1. BaFeIrP₂ (#119): r2SCAN density ρ 7.58 g/cc
2. Ca2Fe2O5 (Ima2): r2SCAN+U separation of the two highest valence bands in the VBM spin channel 0.00 eV
3. Pd₅CuAu₄ (#123): r2SCAN real part ε_1 of the complex permittivity for 633 nm light -7.7, imaginary relative permittivity (2nk) at 633 nm 16
4. PdTeICl (#2): r2SCAN+rVV10 average QTAIM charge of Pd -0.04 e, average QTAIM charge of Te 0.68 e, average QTAIM charge of I -0.14 e, average QTAIM charge of Cl -0.51 e
5. NdGaO3 (Pnma): r2SCAN m_h* (∥ c) 2.8 m_0, a-axis hole effective mass 2.9 m_0, effective mass of holes in the b direction 3.5 m_0
6. BaSr6Ca6 (P6/mmm): r2SCAN fractional change in magnetic moment per fractional change in volume -0.05, modulus of hydrostatic compression 13.2 GPa
7. Ni₃Pb₂Se₂ shandite: r2SCAN (ρλ)_max (worst transport axis) 38.4 ×10⁻¹⁶ Ω m², spin polarization P of the electric current 25 %
8. Rb₂K₂V₂O₇ (#12): r2SCAN 4p-projected electron count per Rb site in the occupied bands 6.0, normalized first moment of the occupied Rb 4p projected density of states about the VBM -8.74 eV, 3p-projected electron count per K site in the occupied bands 6.0, normalized first moment of the occupied K 3p projected density of states about the VBM -11.45 eV, 3d-projected electron count per V site in the occupied bands 3.0, normalized first moment of the occupied V 3d projected density of states about the VBM -2.58 eV
9. K₂CaUS₄ (#10): r2SCAN+rVV10 nearest-neighbour U–S distance 2.67 Å, nearest-neighbour Ca–S distance 2.83 Å, nearest-neighbour K–S distance 3.12 Å
10. KCu₂VS₄ (#40): r2SCAN with spin–orbit coupling spin splitting ΔE_VB 0.00 meV, valence-band spin-splitting coefficient α 0.06 eV Å, spin-orbit-induced spin splitting in the conduction band 3 meV
11. ScZrS (P4/nmm): r2SCAN average QTAIM charge of Sc 1.56 e, average QTAIM charge of Zr -0.05 e, average QTAIM charge of S -1.52 e
12. ZnIn₃Ga₃Ge₂ (#189): r2SCAN Ge 4p projected DOS at the Fermi level (states/eV per Ge atom) 0.41
13. Sr₃CaSb₂O₉ (#14): r2SCAN 5s-projected electron count per Sb site in the occupied bands 0.7, normalized first moment of the occupied Sb 5s projected density of states about the VBM -7.51 eV, 5p-projected electron count per Sb site in the occupied bands 1.1, normalized first moment of the occupied Sb 5p projected density of states about the VBM -4.03 eV, 2p-projected electron count per O site in the occupied bands 5.2, normalized first moment of the occupied O 2p projected density of states about the VBM -1.64 eV
14. KAc2US6 (R3): r2SCAN+rVV10 5f-projected electron count per U site in the occupied bands 2.8, normalized first moment of the occupied U 5f projected density of states about the VBM -0.88 eV, 3p-projected electron count per S site in the occupied bands 4.6, normalized first moment of the occupied S 3p projected density of states about the VBM -1.82 eV
15. Sc₄PtCu₃ (#166): r2SCAN electronic DOS at the Fermi energy 0.62 per eV per atom
16. PbRhPuO₆ (#163): r2SCAN magnetic moment 0.00 μB/atom
17. LaIr₂Al₁₀ (#63): r2SCAN plasma energy ħω_p 2.57 eV, RMS Fermi velocity 3.58 ×10⁵ m/s, ρλ 29.8 ×10⁻¹⁶ Ω m², plasma frequency along the direction where it is lowest 2.38 eV, largest principal value of ω_p 2.84 eV, ρλ product along the best axis 22.9 ×10⁻¹⁶ Ω m²
18. TiNiIr₂ (#123): r2SCAN (ρλ)_max (worst transport axis) 13.7 ×10⁻¹⁶ Ω m²
19. TaCoP (#11): r2SCAN Ta 5d projected DOS at the Fermi level (states/eV per Ta atom) 0.74, Co 3d projected DOS at the Fermi level (states/eV per Co atom) 0.89, P 3p projected DOS at the Fermi level (states/eV per P atom) 0.097
20. MgCu₄Zn₈ (#139): r2SCAN average Bader volume of Mg 6.5 Å^3, average Bader volume of Cu 13.5 Å^3, average Bader volume of Zn 14.9 Å^3
21. Cs₄RbNp₃O₁₂ (#71): r2SCAN separation of the two highest valence bands in the VBM spin channel 0.63 eV, magnitude of the VBM offset between spin channels 0.08 eV
22. Ba3Pd4Sb4 (C2/m): HSE06 calculated band gap with SOC 0.00 eV
23. ordered Ag₃Ga₀.₅Al₀.₅ (#148): r2SCAN V_zz(Ag) 3.61 ×10²¹ V/m², (V_xx − V_yy)/V_zz at the Ag site 0.73, V_zz(Ga) 8.07 ×10²¹ V/m², (V_xx − V_yy)/V_zz at the Ga site 0.00, size of the Ga NMR quadrupolar coupling C_Q 33.4 MHz, highest NQR transition frequency for Ga 16.7 MHz
24. Ba₂OsO₅(OH) (#8): r2SCAN average QTAIM charge of Ba 1.64 e, average QTAIM charge of Os 2.69 e, average QTAIM charge of O -1.09 e, average QTAIM charge of H 0.58 e